r2SCAN meta-GGA run on Mn6AlGe (space group C2/m, #12), (112) surface finished: specific surface energy = 1.45 J/m²
a learned potential, on slabs that it relaxed and DFT didn't run on MnSiO3 (space group C2/c, #15) finished: mean surface energy γ of the equilibrium morphology (slabs relaxed by ML force field, not by DFT) = 1.08 J/m², area fraction of the dominant facet family in the Wulff shape (MLIP-relaxed slabs, no DFT relaxation) = 52 %, Wulff shape flatness (MLIP-relaxed slabs, no DFT relaxation) = 1.16, Wulff shape elongation (MLIP-relaxed slabs, no DFT relaxation) = 1.23, equilibrium morphology sphericity (slabs optimised by ML potential, not by DFT) = 0.89
HSE06 hybrid DFT run on columbite-(Mn) (MnNb2O6) finished: calculated smallest direct gap = 3.46 eV
the study of a defect (r2SCAN+rVV10, against HSE06's band edges, with one trapped carrier's self-interaction removed) run on ordered Cd0.2Zn0.8Te0.8Se0.2 (space group Imm2, #44), Sb-for-Zn substitution (SbZn) finished: defect formation energy E_f (EF at midgap, most favorable chemical potentials) = 1.70 eV, defect formation energy E_f (most stable site, EF at mid-gap, growth conditions favoring the defect) = 1.70 eV
r2SCAN meta-GGA run on Ba24MnSn7O40 (space group I-4), (100) surface finished: specific surface energy = 0.76 J/m²
r2SCAN meta-GGA run on Ba2Pd9Sb3 (space group C2/c), interstitial O finished: Eb of one added O atom = 1.65 eV, change in cell volume induced by one extra oxygen atom = 10.8 Å^3, total magnetic moment of the cell with one extra O atom relative to the pristine cell = 0.00 Bohr magnetons
r2SCAN meta-GGA run on TbNi2Sb2 (space group P4/nmm, #129), (112) surface, no spin finished: specific surface energy = 0.82 J/m²
r2SCAN+rVV10 run on AgC2N3 (space group P3_121, #152), (10-10) surface finished: specific surface energy = 0.21 J/m²
r2SCAN+rVV10 run on Zr2InC MAX phase (space group P6_3/mmc, #194) finished: E_form = -0.85 eV per atom
HSE06 hybrid DFT run on Sr2LaGaO5 (space group Pna2_1, #33) finished: calculated energy gap = 5.34 eV
r2SCAN meta-GGA run on Ir2Al (space group Pnma) finished: shear modulus μ = 127 GPa, E = 332 GPa
r2SCAN meta-GGA run on Ag3MgF6 (space group P21/c) finished: E_form = -1.99 eV per atom